| formula | space group | case | method | remark | result | experiment |
|---|---|---|---|---|---|---|
| Cu$_2$O | R$\bar{3}$m | uniaxial strain ∥ [1$\bar{1}$00]: +2.4%, transverse dimensions constant | PET-OMAD-S (machine-learned potential) | doubtful: it relaxed to a cell whose proportions differ from the given one's by over 8% | lowest optical phonon at the zone centre (negative if imaginary) 95.24 cm⁻¹ | - |
| LaYAl$_2$O$_6$ | P4/mmm | - | PBEsol | - | volume 10 Å³ per atom | - |
| ZrS$_2$ | Fm$\bar{3}$m | - | PBE+D2 | doubtful: it includes the strain energy of another functional's geometry | energy of formation -1.2 eV per atom | ZrS2 (P-3m1): formation enthalpy -135.3 kcal/mol, or -1.956 eV/atom (298 K) |
| Ca$_2$PbSnO$_6$ | Pmm2 | - | PBE | - | energy of formation -1.9 eV per atom | - |
| Pb$_4$C$_3$Ge | P$\bar{4}$3m | uniaxial strain ε = -1.5% along [110] | PET-MAD-S 1.6 (machine-learned potential) | - | volume 22 Å³ per atom | - |
| CsMgBi | P4/nmm | - | LDA | - | volume 36 Å³ per atom | - |
| Ge$_2$PbC$_3$ | P3m1 | uniaxial strain ε = -1.5% along [0001] | r²SCAN | - | volume 14 Å³ per atom | - |
| ZrTiO$_4$ | Cmmm | (100) biaxial strain, ε = +1.6% | LDA | - | energy relative to the unstrained cell 9.700 meV/atom; mean in-plane stress, positive in tension 8.379 GPa | - |